When an In atom (bonded to 6 O; 3.94 Å from the defect) at an O vacancy (charge 0; the missing O was bonded to 2 Ga and 1 Zn; nearest metals Ga at 1.6 Å, Zn at 1.6 Å, Ga at 1.7 Å, Zn at 3.1 Å and In at 3.3 Å) in amorphous InGaZnO$_{4}$ is calculated with DFT-r2SCAN (remark: such values missed their lab check, which had only other elements; a learned potential made the glass), the quadrupole coupling C_Q of ¹¹⁵In is -211 MHz and the field-gradient asymmetry η is 0.41.